First-principles data

crystal & case & theory & remark & result \\
\hline
reaction Co(acac)3(g) + 2 SiH3Cl(g) → CoSi2(s) + 2 CH3CCH(g) + 3 CH2CO(g) + 3 CO(g) + 11/2 H2(g) + 2 HCl(g) & acac: acetylacetonate & optB88-vdW//rev-vdW-DF2 & this method missed its lab check, putting depositions too far uphill & ΔE_elec of reaction 13.56 eV; reaction free energy ΔG(T = 200 °C, pi = 1 bar for each gas) 3.11 eV; reaction free energy ΔG(T = 300 °C, pi = 1 bar for each gas) 1.26 eV; reaction free energy ΔG(T = 400 °C, pi = 1 bar for each gas) -0.59 eV \\
H2O on clean β-Si3N4(0001) & molecular adsorption, coverage 0.67 nm⁻² & r2SCAN+rVV10 & the search probably missed a loosely bound state; the surface is metastable, as it has a lower form; at best metastable, as a reacted form is lower in r2SCAN+rVV10 & distortion energy of the surface on adsorption 0.34 eV; adsorbate distortion energy 0.00 eV; interaction energy between the deformed adsorbate and the deformed surface 0.81 eV; nonlocal vdW term of the adsorption energy -0.23 eV; change in vibrational zero-point energy (ZPE) due to adsorption 0.15 eV; highest harmonic ν̃ of the adsorbate 3664 cm-1 \\